crystal; space group; case; method; result
La3NiGa5; P-62m; -; PBEsol; electronic density of states near the Fermi level (within about 0.2 eV) 0.692 states/eV per atom
C6H9TlF3NO; P21/c; -; r2SCAN+D3(BJ); "Voigt–Reuss–Hill shear modulus 6.09 GPa; Young's modulus E in the Hill approximation 15.83 GPa; VRH Poisson's ratio 0.300"
YLuH2O2S2; Pm; +1.2% biaxial strain in the (001) plane; r2SCAN; "strong-absorption onset (α = 10 μm⁻¹) 4.030 eV; reflectance (589 nm) 15.40 %; index of refraction n for 589 nm light 2.292; extinction coefficient k at 589 nm 0.000; index of refraction n for 193 nm light 2.229; extinction coefficient k at 193 nm 1.285"
CdGa2GeAs4; I-42m; on the lattice of CdGa2SnAs4; r2SCAN-L; calculated bandgap 0.00 eV
MgLaCo2Sb2; P-3m1; -; PET-OMat-S (machine-learned potential); B0 81 GPa
PdPt3Se8; R-3; +0.8% biaxial strain in the (0001) plane; HSE06; "electronic density of states near the Fermi level (within about 0.4 eV) 0.433 states/eV per atom; strain energy per atom 1.133 meV atom⁻¹; mean in-plane normal stress in the tension-positive convention 1.224 GPa"
Hf3Br2Cl4; P3m1; -1.5% biaxial strain in the (0001) plane; HSE06+D3; "calculated direct band gap 2.093 eV; hole conductivity effective mass (directional harmonic mean) 0.517 m₀; strain energy per atom 6.130 meV atom⁻¹; mean in-plane normal stress in the tension-positive convention -2.842 GPa"
TiB12; Fm-3m; -; r2SCAN; E_form -0.10 eV atom⁻¹
MgGeS3; Pnma; -; r2SCAN; electron effective mass 0.48 m₀
Ta3WTi2C6; P-3m1; -; MACE-MPA-0 (machine-learned potential); "Voigt–Reuss–Hill shear modulus 195.2 GPa; Young's modulus E in the Hill approximation 490.2 GPa; c11 568.0 GPa; c12 183.5 GPa; c13 232.6 GPa; c33 579.3 GPa"
Ba2RuMgN; P4/mmm; -; GAM; calculated bandgap 0.00 eV
TaRuCoGa; F-43m; +2% biaxial strain in the (111) plane, other dimensions held; PBEsol+SOC; total magnetic moment per atom 0.25 μ_B/atom